Relaxed structures from a DFT study of these cases:
- the reaction In(dmae)* + F* + Hdmae(g) → In(dmae)2* + HF(g) (dmae = 2-dimethylaminoethoxide) at a top In atom (originally bonded to 3 O and 3 F) on fluorinated bixbyite In2O3(111), with 3.4 F per nm²
- the reaction In(dmae)2* + F* → In vacancy + InF(dmae)2(g) (dmae = 2-dimethylaminoethoxide) at a top In atom (originally bonded to 3 O and 3 F) on fluorinated bixbyite In2O3(111), with 3.4 F per nm²
- the reaction In* + 3 F* → In vacancy + InF3(g) at a top In atom (originally bonded to 3 O and 3 F) on fluorinated bixbyite In2O3(111), with 3.4 F per nm²
- the reaction In* + 3 F* + 2 Hdmae(g) → In vacancy + InF(dmae)2(g) + 2 HF(g) (dmae = 2-dimethylaminoethoxide) at a top In atom (originally bonded to 3 O and 3 F) on fluorinated bixbyite In2O3(111), with 3.4 F per nm²
- a top In atom (originally bonded to 3 O and 3 F) carrying 1 dmae (the surface has 1 F fewer; dmae = 2-dimethylaminoethoxide) on fluorinated bixbyite In2O3(111), with 3.4 F per nm²
- a top In atom (originally bonded to 3 O and 3 F) carrying 2 dmae (the surface has 2 F fewer; dmae = 2-dimethylaminoethoxide) on fluorinated bixbyite In2O3(111), with 3.4 F per nm²

They can include metastable forms and reference structures, such as a clean host or a free molecule. Learned potentials proposed many of the starting structures, and made any amorphous part.

A slab (C8F10H20In48N2O68), relaxed in r2SCAN+rVV10 with the first 43 atoms held:
156
Lattice="14.3236 0 0 -7.1618 12.4046 0 0 0 27.5" pbc="T T F"
F 4.151 0.143 6.001
F 12.12 3.526 6
F 5.206 8.733 6
F -0.077 6.39 6.285
F 1.662 9.144 6.285
F -1.592 9.274 6.285
O 3.451 6.006 6.653
O -3.689 6.41 6.653
O 0.23 12.391 6.653
O 8.844 3.03 6.839
O 5.36 3.228 6.839
O 7.274 6.145 6.839
O 10.521 0.148 6.889
O 2.026 3.216 6.889
O 8.93 9.039 6.889
In -1.907 5.341 7.19
In 3.485 8.084 7.189
In -1.586 11.382 7.19
In 3.672 1.929 7.34
In 7.034 1.99 7.258
In 10.812 2.217 7.339
In 9.079 5.097 7.258
In 5.366 5.315 7.258
In 6.993 8.256 7.339
In -0.003 8.269 7.433
In 1.715 5.209 7.535
In -3.512 8.311 7.535
In 1.789 11.287 7.535
In 0.351 2.24 7.654
In -5.401 10.977 7.653
In 5.042 11.591 7.654
O 1.878 0.639 7.798
O 12.827 1.309 7.797
O 6.772 10.455 7.797
O -0.246 4.362 8.107
O 3.502 10.012 8.106
O -3.265 10.432 8.107
O 5.278 0.785 8.201
O 11.001 4.179 8.202
O 5.2 7.438 8.201
O -1.668 7.31 8.318
O 1.661 7.307 8.317
O -0.001 10.191 8.318
O 7.311 2.246 9.328
O 5.437 4.943 9.329
O 8.725 5.216 9.326
O 10.554 1.851 9.533
O 7.443 8.227 9.543
O 3.471 2.332 9.552
O 1.938 4.867 9.7
O -3.908 8.293 9.709
O 1.979 11.654 9.709
O 0.295 2.007 9.838
O 5.263 11.64 9.83
O -5.569 11.141 9.852
In 12.537 1.345 10.14
In 2.045 0.87 10.193
In 5.416 1.295 10.203
In 10.503 4.052 10.208
In 5.558 7.083 10.216
In 6.87 10.178 10.206
In 0.018 4.127 10.314
In 7.158 4.143 10.343
In -3.584 10.335 10.308
In 3.596 10.335 10.326
In 1.761 6.926 10.449
In 8.762 1.21 10.461
In 3.808 4.203 10.489
In 8.899 6.987 10.458
In -2.06 7.397 10.467
In 0.276 10.506 10.459
O 1.9 9.047 10.742
O -0.319 6.23 10.755
O -1.603 9.544 10.788
O -1.917 3.394 10.923
O -3.267 12.378 10.932
O 5.181 9.035 10.998
O 6.87 0.06 11.133
O 10.847 5.93 11.128
O 3.752 6.388 11.088
O 5.596 3.059 11.365
O 8.882 3.335 11.374
O 6.999 6.034 11.37
O 12.643 0.939 12.257
O 7.147 10.485 12.346
O 1.657 0.975 12.398
O 9.139 0.845 12.461
O 0.312 3.938 12.493
O 3.318 4.047 12.535
O 9.055 7.483 12.455
O -3.88 10.234 12.525
O 3.63 10.665 12.556
O 1.453 7.03 12.695
O -1.859 7.628 12.822
O 0.392 10.236 12.818
In -0.321 6.014 12.946
In 2.107 9.088 12.909
In -1.745 9.688 12.967
In -1.674 3.058 13.068
In -3.621 12.352 13.081
In 14.293 0.017 13.207
In 3.501 6.053 13.24
In 7.342 0.024 13.321
In -3.649 6.348 13.314
In 5.341 9.418 13.287
In 10.864 0.205 13.435
In 8.988 2.962 13.45
In 5.285 3.176 13.436
In 7.311 6.27 13.436
In 8.75 9.302 13.424
In 1.902 2.925 13.617
O 3.75 8.074 13.664
O -1.987 5.056 13.766
O -1.752 11.607 13.778
O 7.088 2.127 13.886
O 8.992 5.056 13.885
O 5.482 5.244 13.884
O 3.789 1.808 13.978
O 10.909 2.279 14.014
O 6.975 8.272 14.02
O -0.166 2.037 14.438
F -5.617 11.342 14.42
F 2.019 5.138 14.539
O 5.506 11.611 14.472
F -4.13 8.141 14.65
F 1.947 12.011 14.697
C -0.471 2.406 15.791
H -1.417 2.958 15.828
H 3.223 10.596 15.842
H 1.449 0.689 15.929
N 4.889 9.278 15.921
C 5.69 11.599 15.891
N 1.952 2.748 16.027
H 0.574 4.294 16.034
H 4.485 7.225 15.953
H 2.851 8.875 15.989
H 6.865 9.821 16.13
H 3.143 1.047 16.238
H 6.188 7.657 16.159
H 6.589 12.158 16.156
H 3.978 3.204 16.29
C 3.534 9.662 16.311
H -0.607 1.515 16.401
C 0.627 3.266 16.397
H 2.877 4.597 16.409
C 5.169 7.931 16.42
C 5.885 10.202 16.433
H 4.836 12.093 16.367
C 2.124 1.353 16.464
C 3.012 3.55 16.658
H 3.447 9.77 17.404
H 1.94 1.266 17.543
H 0.504 3.278 17.49
H 5.042 7.889 17.513
H 5.87 10.255 17.537
H 2.984 3.415 17.747

A slab (C8F10H20In48N2O68), relaxed in r2SCAN+rVV10 with the first 43 atoms held:
156
Lattice="14.3236 0 0 -7.1618 12.4046 0 0 0 27.5" pbc="T T F"
F 4.151 0.143 6.001
F 12.12 3.526 6
F 5.206 8.733 6
F -0.077 6.39 6.285
F 1.662 9.144 6.285
F -1.592 9.274 6.285
O 3.451 6.006 6.653
O -3.689 6.41 6.653
O 0.23 12.391 6.653
O 8.844 3.03 6.839
O 5.36 3.228 6.839
O 7.274 6.145 6.839
O 10.521 0.148 6.889
O 2.026 3.216 6.889
O 8.93 9.039 6.889
In -1.907 5.341 7.19
In 3.485 8.084 7.189
In -1.586 11.382 7.19
In 3.672 1.929 7.34
In 7.034 1.99 7.258
In 10.812 2.217 7.339
In 9.079 5.097 7.258
In 5.366 5.315 7.258
In 6.993 8.256 7.339
In -0.003 8.269 7.433
In 1.715 5.209 7.535
In -3.512 8.311 7.535
In 1.789 11.287 7.535
In 0.351 2.24 7.654
In -5.401 10.977 7.653
In 5.042 11.591 7.654
O 1.878 0.639 7.798
O 12.827 1.309 7.797
O 6.772 10.455 7.797
O -0.246 4.362 8.107
O 3.502 10.012 8.106
O -3.265 10.432 8.107
O 5.278 0.785 8.201
O 11.001 4.179 8.202
O 5.2 7.438 8.201
O -1.668 7.31 8.318
O 1.661 7.307 8.317
O -0.001 10.191 8.318
O 7.308 2.242 9.329
O 5.429 4.939 9.335
O 8.732 5.216 9.333
O 10.551 1.852 9.539
O 3.482 2.339 9.545
O 7.455 8.211 9.537
O 1.941 4.876 9.718
O -3.913 8.285 9.717
O 1.959 11.661 9.698
O 0.28 2.023 9.828
O -5.558 11.151 9.829
O 5.268 11.643 9.82
In 12.531 1.342 10.145
In 6.897 10.181 10.15
In 2.052 0.887 10.175
In 5.407 1.285 10.207
In 10.502 4.048 10.211
In 5.579 7.063 10.198
In 0.018 4.125 10.331
In 7.159 4.13 10.342
In -3.612 10.322 10.338
In 3.568 10.349 10.288
In 8.754 1.209 10.471
In 3.809 4.204 10.51
In 1.775 6.93 10.471
In 8.905 6.988 10.497
In -2.061 7.398 10.47
In 0.259 10.498 10.463
O -0.312 6.228 10.768
O 1.886 9.046 10.76
O -1.623 9.546 10.792
O 5.179 9.049 10.898
O -3.27 12.361 10.947
O -1.916 3.381 10.961
O 6.867 0.054 11.129
O 10.846 5.925 11.136
O 3.777 6.427 11.12
O 5.594 3.044 11.381
O 8.884 3.324 11.381
O 7.015 6.019 11.355
O 12.597 0.878 12.265
O 1.65 1.061 12.294
O 7.246 10.465 12.282
O 9.108 0.844 12.482
O 3.317 4.079 12.536
O 9.052 7.479 12.517
O 3.605 10.684 12.467
O 0.293 3.956 12.56
O -3.922 10.191 12.584
O 1.478 7.028 12.739
O -1.854 7.624 12.813
O 0.361 10.229 12.824
In 2.099 9.11 12.946
In -0.333 6.041 12.952
In 5.362 9.43 13.034
In -1.788 9.695 12.969
In -1.693 3.036 13.108
In -7.159 12.403 13.114
In -3.679 12.377 13.093
In 7.309 0.008 13.316
In 3.587 6.125 13.28
In 10.675 6.31 13.323
In 10.838 0.163 13.429
In 7.312 6.225 13.421
In 8.963 2.928 13.458
In 5.237 3.161 13.456
In 1.888 2.981 13.633
In 8.704 9.268 13.586
O -1.985 5.043 13.789
O 3.783 8.192 13.758
O -1.793 11.626 13.77
O 7.051 2.104 13.9
O 8.988 5.013 13.896
O 5.503 5.219 13.889
O 6.828 8.206 13.876
O 10.897 2.229 14.037
O 3.698 1.837 14.056
O -0.194 1.849 14.345
F -5.434 11.697 14.3
O 5.659 11.231 14.429
F 2.327 5.19 14.654
F -4.042 7.97 14.709
F 1.998 11.886 14.663
C -0.42 1.736 15.744
H 5.372 9.673 15.775
C 5.788 10.688 15.756
H -0.084 4.385 15.934
H 13.409 0.791 15.982
N 8.191 9.657 15.996
H 1.56 1.002 16.132
H -1.098 2.528 16.077
N 1.587 3.076 16.095
H 6.818 8.065 16.169
H -4.507 10.987 16.233
H -6.666 11.657 16.157
H 8.526 7.61 16.312
H 3.491 2.252 16.404
H 3.424 4.026 16.419
C 7.191 10.698 16.361
H 5.17 11.286 16.436
C 0.913 1.824 16.452
H -4.125 9.267 16.466
C 0.782 4.218 16.577
H 1.392 5.113 16.56
C 7.781 8.361 16.573
C -4.861 10.045 16.647
C 2.915 3.116 16.73
H 0.775 1.756 17.543
H 7.053 10.633 17.453
H 0.431 4.02 17.598
H 7.727 8.447 17.667
H -5.013 10.161 17.729
H 2.813 3.11 17.823

A slab (C8F10H20In48N2O68), relaxed in r2SCAN+rVV10 with the first 43 atoms held:
156
Lattice="14.3236 0 0 -7.1618 12.4046 0 0 0 27.5" pbc="T T F"
F 4.151 0.143 6.001
F 12.12 3.526 6
F 5.206 8.733 6
F -0.077 6.39 6.285
F 1.662 9.144 6.285
F -1.592 9.274 6.285
O 3.451 6.006 6.653
O -3.689 6.41 6.653
O 0.23 12.391 6.653
O 8.844 3.03 6.839
O 5.36 3.228 6.839
O 7.274 6.145 6.839
O 10.521 0.148 6.889
O 2.026 3.216 6.889
O 8.93 9.039 6.889
In -1.907 5.341 7.19
In 3.485 8.084 7.189
In -1.586 11.382 7.19
In 3.672 1.929 7.34
In 7.034 1.99 7.258
In 10.812 2.217 7.339
In 9.079 5.097 7.258
In 5.366 5.315 7.258
In 6.993 8.256 7.339
In -0.003 8.269 7.433
In 1.715 5.209 7.535
In -3.512 8.311 7.535
In 1.789 11.287 7.535
In 0.351 2.24 7.654
In -5.401 10.977 7.653
In 5.042 11.591 7.654
O 1.878 0.639 7.798
O 12.827 1.309 7.797
O 6.772 10.455 7.797
O -0.246 4.362 8.107
O 3.502 10.012 8.106
O -3.265 10.432 8.107
O 5.278 0.785 8.201
O 11.001 4.179 8.202
O 5.2 7.438 8.201
O -1.668 7.31 8.318
O 1.661 7.307 8.317
O -0.001 10.191 8.318
O 7.303 2.254 9.329
O 5.424 4.948 9.337
O 8.723 5.215 9.328
O 10.552 1.85 9.537
O 7.448 8.221 9.54
O 3.471 2.341 9.562
O 1.943 4.876 9.714
O -3.906 8.282 9.708
O 1.959 11.663 9.695
O 0.293 2.012 9.836
O -5.561 11.14 9.84
O 5.258 11.64 9.819
In 12.538 1.341 10.148
In 2.045 0.872 10.2
In 5.406 1.301 10.206
In 10.505 4.048 10.211
In 5.563 7.064 10.208
In 6.879 10.19 10.157
In 0.019 4.123 10.326
In -3.579 10.328 10.302
In 3.569 10.337 10.288
In 7.155 4.146 10.351
In 8.752 1.214 10.461
In 3.805 4.212 10.523
In 1.771 6.93 10.463
In 8.902 6.983 10.464
In -2.052 7.387 10.474
In 0.266 10.504 10.462
O 1.885 9.04 10.744
O -0.304 6.225 10.787
O -1.602 9.527 10.784
O -1.918 3.386 10.938
O 5.184 9.037 10.936
O -3.266 12.37 10.926
O 6.862 0.063 11.13
O 10.847 5.927 11.134
O 3.762 6.419 11.135
O 5.59 3.068 11.373
O 8.882 3.338 11.377
O 6.998 6.034 11.382
O 12.635 0.908 12.262
O 7.162 10.501 12.306
O 1.651 0.965 12.379
O 3.586 10.666 12.45
O 9.117 0.856 12.465
O 0.304 3.912 12.517
O 9.041 7.47 12.469
O -3.875 10.205 12.499
O 3.316 4.09 12.57
O 1.481 7.048 12.735
O -1.852 7.614 12.839
O 0.373 10.234 12.804
In 2.107 9.116 12.931
In -0.295 6.003 12.981
In -1.753 9.678 12.966
In -1.677 3.04 13.09
In 5.354 9.435 13.093
In -3.644 12.34 13.076
In 7.125 12.401 13.242
In 7.324 0.019 13.319
In 3.498 6.106 13.305
In -3.647 6.338 13.321
In 10.846 0.178 13.399
In 5.28 3.195 13.445
In 8.745 9.3 13.411
In 8.983 2.961 13.454
In 7.3 6.288 13.457
In 1.907 2.918 13.625
O -1.982 5.045 13.773
O 3.781 8.174 13.78
O -1.771 11.601 13.776
O 3.788 1.813 13.949
O 7.079 2.13 13.893
O 8.984 5.058 13.892
O 5.473 5.266 13.905
O 10.903 2.255 14.015
O 6.924 8.31 14.006
F -5.529 11.358 14.345
O -0.164 1.897 14.394
O 5.382 11.425 14.42
F 1.952 5.12 14.545
F 1.956 11.905 14.643
F -4.154 8.153 14.659
C -0.421 1.958 15.803
H 4.037 10.622 15.761
C 4.995 11.155 15.79
H 6.374 9.53 15.88
H 1.721 0.541 15.96
H 12.87 2.282 15.979
N 1.922 2.662 16.051
H 0.304 3.963 16.142
H -0.298 0.959 16.229
H 3.364 1.155 16.181
H 3.842 3.467 16.319
H 4.818 12.11 16.298
H 8.56 9.702 16.37
C 2.322 1.301 16.455
C 0.533 2.94 16.453
H 2.516 4.625 16.531
C 6.003 10.316 16.546
C 2.836 3.606 16.717
N 7.136 11.089 17.047
C 8.291 10.236 17.28
H 5.478 9.802 17.373
H 2.203 1.191 17.541
H 0.428 2.88 17.547
H -5.178 10.846 17.581
H 2.857 3.404 17.795
H 13.079 0.02 18.124
H 8.106 9.489 18.071
C 6.783 11.779 18.277
H -6.707 12.401 18.605
H 6.539 11.073 19.09

A slab (C8F10H20In48N2O68), relaxed in r2SCAN+rVV10 with the first 43 atoms held:
156
Lattice="14.3236 0 0 -7.1618 12.4046 0 0 0 27.5" pbc="T T F"
F 4.151 0.143 6.001
F 12.12 3.526 6
F 5.206 8.733 6
F -0.077 6.39 6.285
F 1.662 9.144 6.285
F -1.592 9.274 6.285
O 3.451 6.006 6.653
O -3.689 6.41 6.653
O 0.23 12.391 6.653
O 8.844 3.03 6.839
O 5.36 3.228 6.839
O 7.274 6.145 6.839
O 10.521 0.148 6.889
O 2.026 3.216 6.889
O 8.93 9.039 6.889
In -1.907 5.341 7.19
In 3.485 8.084 7.189
In -1.586 11.382 7.19
In 3.672 1.929 7.34
In 7.034 1.99 7.258
In 10.812 2.217 7.339
In 9.079 5.097 7.258
In 5.366 5.315 7.258
In 6.993 8.256 7.339
In -0.003 8.269 7.433
In 1.715 5.209 7.535
In -3.512 8.311 7.535
In 1.789 11.287 7.535
In 0.351 2.24 7.654
In -5.401 10.977 7.653
In 5.042 11.591 7.654
O 1.878 0.639 7.798
O 12.827 1.309 7.797
O 6.772 10.455 7.797
O -0.246 4.362 8.107
O 3.502 10.012 8.106
O -3.265 10.432 8.107
O 5.278 0.785 8.201
O 11.001 4.179 8.202
O 5.2 7.438 8.201
O -1.668 7.31 8.318
O 1.661 7.307 8.317
O -0.001 10.191 8.318
O 7.306 2.25 9.328
O 5.458 4.921 9.313
O 8.713 5.216 9.319
O 10.556 1.852 9.538
O 7.456 8.236 9.546
O 3.47 2.331 9.558
O 1.94 4.854 9.709
O -3.915 8.297 9.702
O 1.985 11.638 9.721
O 0.299 2.033 9.838
O -5.568 11.125 9.85
O 5.248 11.637 9.843
In 12.546 1.35 10.145
In 2.042 0.849 10.152
In 5.411 1.292 10.203
In 10.493 4.046 10.203
In 5.627 7.103 10.185
In 6.86 10.191 10.216
In 7.156 4.137 10.345
In -0.001 4.169 10.335
In -3.567 10.329 10.324
In 1.785 6.906 10.435
In 3.573 10.307 10.386
In 8.759 1.205 10.455
In 3.822 4.201 10.477
In 8.912 6.979 10.454
In -2.079 7.407 10.46
In 0.283 10.511 10.471
O -0.316 6.282 10.788
O 1.883 8.995 10.816
O -1.592 9.559 10.792
O -1.92 3.411 10.925
O -3.267 12.373 10.931
O 3.832 6.383 10.985
O 5.191 9.031 11.02
O 6.88 0.099 11.124
O 10.82 5.917 11.114
O 5.557 3.07 11.375
O 8.871 3.343 11.374
O 6.996 6.019 11.383
O 1.648 0.934 12.315
O 12.66 0.974 12.263
O 7.14 10.493 12.368
O 9.145 0.888 12.464
O 0.296 3.979 12.526
O 9.031 7.485 12.451
O -3.869 10.212 12.539
O 3.321 4.133 12.61
O 1.654 6.748 12.634
O 3.593 10.648 12.594
O -1.991 7.65 12.711
O 0.421 10.328 12.723
In -0.339 6.231 13.002
In 1.941 8.944 13.034
In -1.659 9.666 13.009
In -1.666 3.115 13.068
In 3.732 6.147 13.076
In -3.625 12.301 13.088
In 14.29 0.013 13.214
In 7.35 0.04 13.315
In -3.663 6.349 13.308
In 5.302 9.458 13.313
In 10.863 0.214 13.415
In 1.876 2.828 13.396
In 8.997 2.966 13.446
In 5.275 3.158 13.447
In 7.351 6.295 13.439
In 8.746 9.309 13.426
O 3.724 8.094 13.723
O -1.95 5.122 13.782
O -1.74 11.604 13.784
O 3.723 1.801 13.947
O 7.079 2.144 13.889
O 9.003 5.055 13.898
O 5.526 5.242 13.903
O 10.936 2.308 14.009
O 6.948 8.289 14.014
F 0.208 8.091 14.279
O -0.008 1.939 14.41
F -5.563 11.414 14.406
O 5.467 11.679 14.481
F -4.197 8.114 14.673
F 1.939 12.082 14.712
H 1.733 5.786 15.072
H -0.154 4.415 15.435
H 3.363 5.173 15.515
N 1.826 3.746 15.637
C 2.294 5.134 15.747
C -0.173 2.299 15.776
H 3.138 10.547 15.795
H 4.647 7.277 15.948
N 4.893 9.351 15.94
C 5.535 11.716 15.908
H -1.238 2.313 16.038
C 0.403 3.678 16.025
H 2.881 8.812 15.996
H 6.827 10.032 16.202
H 6.338 12.378 16.234
H 3.698 3.035 16.278
H 6.296 7.83 16.253
C 3.505 9.652 16.299
H 4.596 12.119 16.303
H 0.322 1.569 16.424
H 2.417 1.851 16.383
C 2.648 2.903 16.527
C 5.247 8.03 16.458
C 5.814 10.344 16.474
H 2.163 5.513 16.769
H 0.289 3.944 17.086
H 3.397 9.792 17.386
H 5.061 7.974 17.542
H 2.48 3.186 17.574
H 5.761 10.399 17.576

A slab (C8F10H20In48N2O68), relaxed in r2SCAN+rVV10 with the first 43 atoms held:
156
Lattice="14.3236 0 0 -7.1618 12.4046 0 0 0 27.5" pbc="T T F"
F 4.151 0.143 6.001
F 12.12 3.526 6
F 5.206 8.733 6
F -0.077 6.39 6.285
F 1.662 9.144 6.285
F -1.592 9.274 6.285
O 3.451 6.006 6.653
O -3.689 6.41 6.653
O 0.23 12.391 6.653
O 8.844 3.03 6.839
O 5.36 3.228 6.839
O 7.274 6.145 6.839
O 10.521 0.148 6.889
O 2.026 3.216 6.889
O 8.93 9.039 6.889
In -1.907 5.341 7.19
In 3.485 8.084 7.189
In -1.586 11.382 7.19
In 3.672 1.929 7.34
In 7.034 1.99 7.258
In 10.812 2.217 7.339
In 9.079 5.097 7.258
In 5.366 5.315 7.258
In 6.993 8.256 7.339
In -0.003 8.269 7.433
In 1.715 5.209 7.535
In -3.512 8.311 7.535
In 1.789 11.287 7.535
In 0.351 2.24 7.654
In -5.401 10.977 7.653
In 5.042 11.591 7.654
O 1.878 0.639 7.798
O 12.827 1.309 7.797
O 6.772 10.455 7.797
O -0.246 4.362 8.107
O 3.502 10.012 8.106
O -3.265 10.432 8.107
O 5.278 0.785 8.201
O 11.001 4.179 8.202
O 5.2 7.438 8.201
O -1.668 7.31 8.318
O 1.661 7.307 8.317
O -0.001 10.191 8.318
O 7.323 2.237 9.337
O 5.431 4.948 9.333
O 8.724 5.203 9.331
O 10.554 1.845 9.543
O 7.441 8.206 9.54
O 3.471 2.348 9.554
O 1.942 4.876 9.712
O -3.917 8.268 9.702
O 1.96 11.664 9.712
O 0.283 2.002 9.838
O -5.557 11.139 9.822
O 5.264 11.645 9.831
In 6.884 10.178 10.137
In 2.051 0.868 10.165
In 5.408 1.309 10.196
In 12.525 1.336 10.188
In 10.504 4.038 10.211
In 5.564 7.065 10.207
In 0.012 4.118 10.322
In 7.16 4.134 10.347
In -3.585 10.317 10.291
In 3.575 10.37 10.318
In 8.778 1.206 10.515
In 3.805 4.222 10.512
In 1.771 6.936 10.457
In 8.899 6.971 10.469
In -2.057 7.373 10.47
In 0.265 10.488 10.465
O 1.925 9.049 10.74
O -0.305 6.218 10.778
O -1.618 9.514 10.763
O 5.169 9.048 10.941
O -3.261 12.364 10.903
O -1.926 3.378 10.959
O 6.867 0.074 11.117
O 10.843 5.916 11.134
O 3.765 6.422 11.127
O 5.582 3.075 11.36
O 8.887 3.321 11.39
O 6.994 6.024 11.384
O 7.216 10.464 12.246
O 12.602 0.917 12.329
O 1.656 0.963 12.338
O 9.149 0.842 12.544
O 0.306 3.902 12.497
O 9.037 7.447 12.477
O -3.892 10.189 12.48
O 3.32 4.116 12.568
O 3.601 10.696 12.563
O 1.475 7.063 12.705
O 0.333 10.196 12.726
O -1.853 7.587 12.83
In 2.094 9.127 12.924
In -1.771 9.651 12.949
In -0.281 5.984 12.976
In -3.659 12.323 13.045
In -1.685 3.012 13.116
In 5.378 9.422 13.086
In 7.144 12.392 13.147
In 7.211 0.064 13.266
In 3.492 6.129 13.295
In -3.64 6.321 13.322
In 5.27 3.225 13.429
In 8.747 9.285 13.41
In 8.992 2.941 13.468
In 7.306 6.281 13.459
In 1.919 2.914 13.577
In 10.784 0.122 13.683
O -1.971 5.023 13.778
O 3.774 8.182 13.784
O -1.82 11.572 13.76
O 3.795 1.804 13.885
O 7.053 2.168 13.879
O 8.99 5.042 13.901
O 5.465 5.288 13.912
O 6.929 8.307 14.018
O 10.905 2.243 14.132
O -0.059 1.95 14.424
O 5.672 11.323 14.386
F -5.543 11.371 14.354
F 1.895 5.187 14.511
F -4.122 8.145 14.64
F 1.467 11.852 14.648
H 3.521 9.789 15.73
C -0.246 2.128 15.826
C 5.898 11.051 15.769
H 1.899 0.664 15.89
H -1.266 2.478 16.028
N 2.103 2.778 16.002
H 5.723 9.987 15.964
H 6.943 11.246 16.035
H 0.532 4.135 16.052
N 3.606 11.872 16.137
H 3.516 1.255 16.225
H 4.057 3.524 16.193
H 1.988 10.537 16.204
H -0.107 1.171 16.333
C 2.463 1.417 16.436
C 0.735 3.123 16.41
H 2.771 4.733 16.388
C 3.056 10.526 16.388
H 8.956 0.432 16.568
H 12.456 0.552 16.554
H 10.394 1.467 16.647
C 3.065 3.712 16.606
C 4.988 11.918 16.609
C 9.995 0.479 16.879
H 3.25 10.234 17.429
H 2.275 1.303 17.513
H 0.638 3.113 17.507
H 3.107 3.555 17.692
H 5.048 11.603 17.664
H 10.068 0.299 17.96

A molecule (C8FH20InN2O2), relaxed in r2SCAN+rVV10:
34
C8FH20InN2O2
In 0.291 -0.105 -0.121
F 2.045 -0.738 -0.848
O -0.834 -1.522 0.841
C -1.682 -2.244 0.005
C -1.214 -2.254 -1.455
N -0.92 -0.886 -1.929
C -0.122 -0.902 -3.161
C -2.141 -0.091 -2.114
H -1.733 -3.295 0.326
H -2.715 -1.857 0.055
H -1.958 -2.733 -2.107
H -0.278 -2.814 -1.522
H -0.667 -1.401 -3.971
H 0.819 -1.415 -2.971
H 0.096 0.124 -3.457
H -1.865 0.93 -2.371
H -2.765 -0.521 -2.907
H -2.711 -0.066 -1.187
O -0.136 1.874 -0.438
C 0.345 2.729 0.55
C 1.53 2.139 1.323
N 1.228 0.773 1.801
C 2.448 0.059 2.197
C 0.251 0.776 2.897
H -0.453 3.006 1.26
H 0.698 3.67 0.103
H 1.814 2.785 2.166
H 2.384 2.05 0.647
H 2.182 -0.949 2.514
H 3.115 -0.012 1.34
H 2.949 0.575 3.026
H -0.004 -0.252 3.147
H 0.659 1.286 3.778
H -0.658 1.284 2.581
